Calculations on a two-dimensional (2D) nanosheet of monoclinic W2MoS4Te2 (Cm, No. 8) (1 layer) with HSE06+D3 yield a mean distance to the nearest neighbour of 2.456 Å, a height between the outermost atoms of 3.521 Å, a lattice constant a of 3.259 Å and a lattice constant b of 16.82 Å.

With r²SCAN, we obtain for a (100) slab of tetragonal BaZrIr (P4/nmm, No. 129) (11.7 Å film) a mean distance to the nearest neighbour of 2.836 Å, a distance between the film's outermost nuclei of 9.689 Å and a shortest distance between two atoms of 2.513 Å.

Calculations on a (11-20) slab of trigonal ordered Hf0.25Zr0.75Sb0.5P0.5 (P3m1, No. 156) (9.5 Å film) with PBEsol yield a mean distance to the nearest neighbour of 2.587 Å, a distance between the film's outermost nuclei of 8.036 Å and a shortest distance between two atoms of 2.442 Å.

Calculations on a (100) slab of tetragonal YZnSn2 (P4/nmm, No. 129) (6.5 Å film) with r²SCAN yield a mean distance to the nearest neighbour of 2.864 Å, a distance between the film's outermost nuclei of 4.907 Å and a shortest distance between two atoms of 2.610 Å.

With r²SCAN, we obtain for the (010) surface of Ti13Ni2 (P-1) (12.8 Å film) a mean distance to the nearest neighbour of 2.542 Å, a distance between the film's outermost nuclei of 11.98 Å and a shortest distance between two atoms of 2.388 Å.

With r²SCAN, we obtain for the (100) surface of CuZrP2 (P4/nmm) (3.6 Å film) a mean distance to the nearest neighbour of 2.362 Å, a distance between the film's outermost nuclei of 2.346 Å and a shortest distance between two atoms of 2.282 Å.

With PBEsol, we obtain for a slab cut parallel to the (11-20) plane of PdSnSe2 (about 8 Å thick (on the ordered crystal's own axes), with Pb for the outermost Sn) a mean distance to the nearest neighbour of 2.590 Å, a height between the outermost atoms of 6.075 Å and a distance from a replaced site to the nearest atom of the rest of the film of 2.897 Å.

Calculations on a (010) slab of orthorhombic Sc3P2 (Pnma, No. 62) (3.7 Å film) with r²SCAN yield a mean distance to the nearest neighbour of 2.554 Å, a distance between the film's outermost nuclei of 2.646 Å and a shortest distance between two atoms of 2.489 Å.

Calculations on a (110) slab of orthorhombic Cu2HgGeS2Se2 (Fmm2, No. 42) (11.2 Å film) with r²SCAN yield a mean distance to the nearest neighbour of 2.318 Å, a distance between the film's outermost nuclei of 11.00 Å and a shortest distance between two atoms of 2.170 Å.

With HSE06, we obtain for a (110) slab of orthorhombic Ag2GeTe3 (Cmc21, No. 36) (6.6 Å film) a mean distance to the nearest neighbour of 2.592 Å, a distance between the film's outermost nuclei of 5.007 Å and a shortest distance between two atoms of 2.490 Å.

With r²SCAN, we obtain for a (110) slab of tetragonal SrLa4Ag5 (P4/mmm, No. 123) (10.7 Å film) a mean distance to the nearest neighbour of 3.133 Å, a distance between the film's outermost nuclei of 8.461 Å and a shortest distance between two atoms of 3.086 Å.

With r²SCAN, we obtain for a (100) slab of orthorhombic Hf2IrSi2 (Immm, No. 71) (5.6 Å film) a mean distance to the nearest neighbour of 2.510 Å, a distance between the film's outermost nuclei of 3.919 Å and a shortest distance between two atoms of 2.318 Å.

Calculations on a two-dimensional (2D) nanosheet of monoclinic ordered Sb2Se0.5Te2.5 (P2/m, No. 10) (2 layers) with r2SCAN+D3(BJ) yield a mean distance to the nearest neighbour of 2.994 Å, a height between the outermost atoms of 17.66 Å and a mean spacing of the layers of 10.29 Å.

Calculations on a (110) slab of tetragonal Sc3BC3 (P4/mmm, No. 123) (4.7 Å film) with r²SCAN yield a mean distance to the nearest neighbour of 1.859 Å, a distance between the film's outermost nuclei of 2.487 Å and a shortest distance between two atoms of 1.463 Å.

With r²SCAN, we obtain for a (110) slab of tetragonal Ta2Ru (P4/mmm, No. 123) (4.5 Å film) a mean distance to the nearest neighbour of 2.582 Å, a distance between the film's outermost nuclei of 2.232 Å and a shortest distance between two atoms of 2.541 Å.

Calculations on a (010) slab of orthorhombic Rb2CdO2 (Pbcn, No. 60) (9.5 Å film) with r²SCAN yield a mean distance to the nearest neighbour of 2.388 Å, a distance between the film's outermost nuclei of 7.254 Å and a shortest distance between two atoms of 2.175 Å.

Calculations on a (110) slab of tetragonal TiHfCN (P4/mmm, No. 123) (6.6 Å film) with r²SCAN yield a mean distance to the nearest neighbour of 2.162 Å, a distance between the film's outermost nuclei of 4.497 Å and a shortest distance between two atoms of 2.065 Å.

With HSE06, we obtain for a (001) slab of orthorhombic Cs2IrOCl5 (Cmcm, No. 63) (12.9 Å film) a mean distance to the nearest neighbour of 2.487 Å, a distance between the film's outermost nuclei of 11.99 Å and a shortest distance between two atoms of 1.761 Å.

With PBEsol, we obtain for a (100) slab of tetragonal TbPd2Ge2 (I4/mmm, No. 139) (4.2 Å film) a mean distance to the nearest neighbour of 2.525 Å, a distance between the film's outermost nuclei of 2.695 Å and a shortest distance between two atoms of 2.446 Å.

Calculations on the (100) surface of Cd2OSe (Pnma) (12.0 Å film) with r²SCAN yield a mean distance to the nearest neighbour of 2.263 Å, a distance between the film's outermost nuclei of 9.299 Å and a shortest distance between two atoms of 2.077 Å.

Calculations on a (311) slab of cubic Ni3Si (Pm-3m, No. 221) (5.2 Å film) with r²SCAN yield a mean distance to the nearest neighbour of 2.305 Å, a distance between the film's outermost nuclei of 4.038 Å and a shortest distance between two atoms of 2.270 Å.

With PBEsol, we obtain for a slab cut parallel to the (110) plane of TiV2 (about 9 Å thick, with Zr for the outermost Ti) a mean distance to the nearest neighbour of 2.458 Å, a height between the outermost atoms of 6.982 Å and a distance from a replaced site to the nearest atom of the rest of the film of 2.757 Å.

With HSE06, we obtain for a (100) slab of tetragonal Li2SrSnSe4 (I-42m, No. 121) (10.5 Å film) a mean distance to the nearest neighbour of 2.609 Å, a distance between the film's outermost nuclei of 10.12 Å and a shortest distance between two atoms of 2.505 Å.

Calculations on a (010) slab of monoclinic ordered HgSe0.2Te0.8 (Cm, No. 8) (4.6 Å film) with r²SCAN yield a mean distance to the nearest neighbour of 2.715 Å, a distance between the film's outermost nuclei of 2.918 Å and a shortest distance between two atoms of 2.592 Å.